First-principles data

When the (1 0 -1) surface plane of V$_2$CuAl (space group P2$_1$/m, #11) (outermost layer half a plane of Al, subsurface Cu) is calculated with r2SCAN, the vacuum work function is 4.30 eV. When aluminum dissolved at low concentration in rocksalt MnN is calculated with r2SCAN (remark: it replaces Mn), the E$_{sol}$ at the solubility limit is 0.77 eV and the ΔV is -1.1 Å³ per solute atom. We ran r2SCAN with HSE06 band edges on the point defect K$_{Ba}$ in BaZn$_2$(PO$_4$)$_2$ (space group P2$_1$/c, #14) (remark: further charges may be stable) and found that its no. of unpaired electrons for defect charge 0 is 1 and its no. of unpaired electrons for defect charge -1 is 0.00. When a C$_{Si}$-F$_{i}$ pair in zincblende SiGe (an ordered alloy) is calculated with HSE06 (remark: C_Si–F_i(+1) can rearrange into a lower defect; C_Si(0) can rearrange into a lower defect; F_i(+1) can rearrange into a lower defect; F_i can rearrange into a lower defect), the pair binding energy (E$_F$ at the VBM, positive means attraction) is 0.34 eV. When the (01-12) surface plane of α-AgGaO$_2$ (outermost layer O, subsurface AgGa) is calculated with r2SCAN, the E − E$_{VBM}$ of occupied surface states is 0.25 eV and the direction-averaged surface stress (tensile positive) is 1.3 N/m. When the (11-20) surface of Ca4Ag3Sn (space group R-3m) (ending in Ca4Ag3Sn over Ca4Ag3Sn) is calculated with r2SCAN, the surface energy σ is 0.69 J m-2. When W migration by the interstitial mechanism in InGaZnO4 (space group P2/m) (ordered crystalline, charge +4) is calculated with HSE06 (remark: In r2SCAN a form with the displaced host atom further from the guest, or the host further rearranged, lies up to 0.8 eV below the lowest compact form), the migration energy barrier along the [0 1 0] direction is 1.16 eV. When the (0 0 1) surface plane of orthorhombic LaLuO$_3$ (outermost layer 2 O, subsurface O, from the bulk band edges) is calculated with r2SCAN, the ionisation energy is 5.07 eV. We ran r2SCAN+rVV10 with HSE06 band edges on the point defect Al$_{Be}$ in Cd$_3$BeSe$_4$ (space group P-43m, #215) (in the growth that favours it most) and found that its E$_{form}$ (E$_F$ at midgap) is -0.66 eV. When the point defect Sr$_{Sn}$ in SrSnO$_3$ (space group Imma, #74) is calculated with r2SCAN with HSE06 band edges (remark: further charges may be stable; The perfect crystal gains by a distortion that a defect or a carrier set off in another calculation, so it is probably unstable at 0 K, and these numbers are for the undistorted form), the zero-phonon line (ZPL) for electron capture at q = -1 is 2.03 eV, the lattice reorganization energy λ (e⁻ capture, initial q = -1) is 1.39 eV, the ⟨ħω⟩ (e⁻ capture, initial q = -1) is 52 meV, the S (Huang–Rhys, lower bound) for e⁻ capture at q = -1 is 26.7 and the classical activation energy for non-radiative electron capture by a centre of charge -1 is 0.08 eV. We ran r2SCAN with HSE06 band edges on the point defect H$_{i}$ in SrCaSi (space group Pnma, #62) (remark: further charges may be stable) and found that its (1−/1+) CTL above the VBM is 0.46 eV and its (1−/1+) CTL below the CBM is 0.39 eV. When the point defect Ni$_{Bi}$ in sillenite Bi$_{12}$SiO$_{20}$ (in the growth that favours it most) is calculated with r2SCAN with HSE06 band edges, the E$_{form}$ (E$_F$ at midgap) is 1.33 eV. When the point defect Co$_{Ge}$ in stannite Ag$_2$CdGeSe$_4$ is calculated with r2SCAN+rVV10 with HSE06 band edges, the no. of unpaired electrons for defect charge +1 is 2, the no. of unpaired electrons for defect charge 0 is 3 and the no. of unpaired electrons for defect charge -1 is 4. When the (01-12) surface plane of SrMn(CO$_3$)$_2$ (space group R-3, #148) (outermost layer half a plane of O, subsurface C, O, half a plane of O and SrMn) is calculated with r2SCAN+U, the surface energy σ is 0.58 J m-2. When the (1 0 0) surface plane of NiPt$_5$ (space group P4/mmm, #123) (outermost layer half a plane of Pt, subsurface NiPt$_2$) is calculated with r2SCAN, the direction-averaged surface stress (tensile positive) is 2.5 N/m. We ran r2SCAN with HSE06 band edges on Ga on Cd's site in CdGaPS (space group R3m) (in the growth that favours it most) and found that its formation energy at the VBM for charge state +1 is -1.21 eV, its formation energy at the VBM for charge state 0 is 0.90 eV and its formation energy at the VBM for charge state -1 is 3.43 eV. When interstitial Ca in Ca5Si2N6 (space group C2/m) (in the growth that favours it most) is calculated with r2SCAN with HSE06 band edges (remark: further charges may be stable), the E$_{form}$ (E$_F$ at midgap) is 1.46 eV. When the point defect V$_{Ir}^{0}$ in SrCa$_6$Ir (space group C2/c, #15) (Ir-rich) is calculated with r2SCAN, the energy of formation with atoms fixed at their unrelaxed positions is 1.43 eV. When a La$_{Al}$-V$_{O}$ pair in sapphire (Al$_2$O$_3$) is calculated with PBE0, the pair binding energy ((La$_{Al}$-V$_{O}$)$^{2+}$ formed from La$_{Al}^{0}$ + V$_{O}^{2+}$, positive means attraction) is 2.61 eV, the pair binding energy ((La$_{Al}$-V$_{O}$)$^{1+}$ formed from La$_{Al}^{0}$ + V$_{O}^{1+}$, positive means attraction) is 1.86 eV, the pair binding energy ((La$_{Al}$-V$_{O}$)$^{0}$ formed from La$_{Al}^{0}$ + V$_{O}^{0}$, positive means attraction) is 1.23 eV, the pair binding energy ((La$_{Al}$-V$_{O}$)$^{1-}$ formed from La$_{Al}^{0}$ + V$_{O}^{1-}$, positive means attraction) is 2.16 eV and the pair binding energy ((La$_{Al}$-V$_{O}$)$^{2-}$ formed from La$_{Al}^{0}$ + V$_{O}^{2-}$, positive means attraction) is 2.07 eV. When a N$_{O}$-Cu$_{i}$ pair in monoclinic HfO$_2$ is calculated with HSE06 (remark: the host may rearrange around N_O–Cu_i(+6); N_O–Cu_i(+6) may not be converged), the pair binding energy ((N$_{O}$-Cu$_{i}$)$^{6+}$ formed from N$_{O}^{4+}$ + Cu$_{i}^{2+}$, positive means attraction) is -1.53 eV. When the (1 0 0) surface plane of Ti$_4$CN (space group P2$_1$/c, #14) (outermost layer Ti, subsurface C) is calculated with r2SCAN, the vacuum work function is 2.71 eV. When the (0 0 1) surface plane of RuSbTe (space group P2$_1$, #4) (outermost layer Te, subsurface Sb, from the bulk band edges) is calculated with HSE06, the E$_{vac}$ − E$_{CBM}$ is 3.50 eV. We ran r2SCAN with HSE06 band edges on the point defect La$_{Ba}$ in Ba$_3$CaSi$_2$ (space group Ibam, #72) (site 4a at 0 0 0.25, in the growth that favours it most) (remark: further charges may be stable) and found that its E$_{form}$ (E$_F$ at midgap) is -0.12 eV. When the (001) surface of DyPt2Ge2 (space group P4/nmm) (ending in Pt over 2 Ge) is calculated with r2SCAN, the vacuum work function is 4.90 eV. We ran r2SCAN+rVV10 on PuIBr (space group C2/m, #12) and found that its calculated E$_g$^SOC is 0.00 eV. When the (10-2) surface of BiScS3 (space group P21/m) (ending in S over ScS, from the bulk band edges) is calculated with HSE06, the E$_{vac}$ − E$_{CBM}$ is 3.96 eV. We ran HSE06 on the (01-11) surface plane of Tl$_2$TiF$_6$ (space group P-3m1, #164) (outermost layer 2 F, subsurface F, from the bulk band edges) and found that its ionisation energy is 8.68 eV. When F migration by the interstitial mechanism in Rb2Bi2(SeO3)3F2 (space group Cm) (charge: -1, path: the easiest) is calculated with HSE06 on a learned potential's paths, the barrier height for migration is 0.35 eV. When the point defect K$_{i}$ in K$_2$CdO$_2$ (space group Pbcn, #60) is calculated with r2SCAN with HSE06 band edges, the (0/1+) CTL above the VBM is 2.67 eV and the (0/1+) CTL below the CBM is 0.06 eV. When the (1 1 0) surface plane of MgMn$_2$O$_4$ (space group Cm, #8) (outermost layer half a plane of Mn, subsurface Mg, from the bulk band edges) is calculated with r2SCAN+U, the ionisation energy is 3.67 eV. We ran r2SCAN+rVV10 with HSE06 band edges on Sn on Sb's site in YSbS3 (space group P21/m) and found that its zero-phonon line (ZPL) for electron capture at q = 0 is 1.02 eV, its lattice reorganization energy λ (e⁻ capture, initial q = 0) is 0.39 eV, its ⟨ħω⟩ (e⁻ capture, initial q = 0) is 30 meV, its S (Huang–Rhys, lower bound) for e⁻ capture at q = 0 is 12.7, its classical activation energy for non-radiative electron capture by a centre of charge 0 is 0.26 eV and its photoluminescence peak energy for radiative recombination of a conduction-band electron with the defect in charge state 0 is 0.64 eV. When the (0 0 1) surface plane of LaNiCuSi$_2$ (space group P4/nmm, #129) (outermost layer half a plane of La, subsurface Ni and, on the other side, outermost layer half a plane of La, subsurface Si) is calculated with r2SCAN, the average surface energy is 1.75 J m-2 and the mean tensile surface stress averaged over in-plane directions is 0.8 N/m.